{"formula": "monoclinic RbGeBr2I", "sg": "#11", "case": "neutral V_Rb, 30-atom cell, from the pure elements", "xc": "HSE", "defect formation energy [eV]": 4.31}
{"formula": "cubic Pd7Au", "sg": "#225", "case": "Pt_Pd (next to 2 Au and 10 Pd), 1 in 28", "xc": "GGA-PBEsol", "substitution energy [eV]": 0.00}